Simulation summary

RPBE gives orthorhombic nickel germanide in Pnma, #62 a ΔE$_{f}$ of -0.21 eV/atom. SevenNet-l3i5 (machine-learned potential) gives In$_{4}$Al$_{4}$P$_{4}$Sb$_{3}$As in Cm, #8 a ΔE$_{f}$ of -0.27 eV/atom.